DFT results

We ran DFT-r2SCAN on Ru2PtCuAl (space group I4mm) and found that its electronic DOS in a window of about ±0.2 eV centered on the Fermi energy is 0.958 states/eV per atom.
We ran rigid-ion Morse (force field) on zirconium titanate (space group Cmmm) (-1% biaxial strain parallel to (001)) and found that its strain-induced change in total energy is 3.419 meV/atom and its avg. in-plane stress (+ = tension) is -4.780 GPa.